{"formula": "aluminum oxide hydroxide", "sg": "Pmn21, no. 31", "experiment": "density 3.533 g/cm³ (δ)", "xc": "r2SCAN", "theoretical density [g/cm³]": 3.54, "energy above the lowest-energy combination of other phases [meV/atom]": 26, "cohesive energy per atom [eV atom⁻¹]": 5.37}